At the revTPSS level, AlSi2TaO8 (No. 119) (using the ScSi2TaO8 cell parameters) shows a mean electron mass of 1.34 m_e. At the rev-vdW-DF2 level, Sc2Ge2S5 (No. 164) shows a mean electron mass of 0.38 m_e. At the GGA-PBE level, BaF2 (barium fluoride) (No. 62) (using the PbF2 cell parameters) shows a mean electron mass of 0.68 m_e. As measured, WO3 (P21/c) has an electron mass of 0.9 m_e (298 K, approximate value). According to LDA, monoclinic WO3 (P21/c) has a mean electron mass of 0.40 m_e. At the LDA level, AlGa2InAs4 (No. 6) shows a mean electron mass of 0.04 m_e. According to LDA, ZnCd2MgS4 (No. 6) ((001) biaxial strain, ε = +2.4%) has a mean electron mass of 0.16 m_e. According to r²SCAN, ZrSiC2 (P63mc) has a mean electron mass of 0.25 m_e. At the vdW-DF-cx level, SnGeS4 (No. 164) shows a mean electron mass of 0.38 m_e.